At the one-shot HSE06 on r2SCAN+rVV10 orbitals and geometries level, a free-standing (110) slab of tetragonal (P42/nmc) HfO$_{2}$ with 2 cation layers (2 adsorbed H$_{2}$O per face per 26 Å² surface unit cell, indices based on a 3.6 × 3.6 × 5.2 Å unit cell) (remark: not checked against measurements) shows an energy relative to the bulk monoclinic (P21/c) phase and free H2O at 0 K of 51.8 meV per cation and an energy of the crystal that it was cut from relative to the bulk monoclinic (P21/c) phase of 155.5 meV per cation.
At the r2SCAN+rVV10 level, a polar o-phase (Pca21) ZrO$_{2}$ (110) film with 8 layers of metal ions and vacuum on both sides (polar axis ∥ c, double-sided H$_{2}$O adsorption at 1 per 37 Å² per face) (remark: not checked against measurements) shows an energy relative to the bulk monoclinic (P21/c) phase and free H2O at 0 K of 307.1 meV per cation and an energy of the crystal that it was cut from relative to the bulk monoclinic (P21/c) phase of 34.8 meV per cation.
At the one-shot HSE06 on r2SCAN+rVV10 orbitals and geometries level, a substrate-free Hf$_{0.5}$Zr$_{0.5}$O$_{2}$ film 8 cation layers thick, cut parallel to the (110) plane of the monoclinic P21/c crystal (Hf and Zr on alternating planes, each surface covered with 4 H$_{2}$O per 38 Å² cell) (remark: not checked against measurements) shows an energy relative to the bulk monoclinic (P21/c) phase and free H2O at 0 K of -137.4 meV per cation and an energy of the crystal that it was cut from relative to the bulk monoclinic (P21/c) phase of 0.1 meV per cation.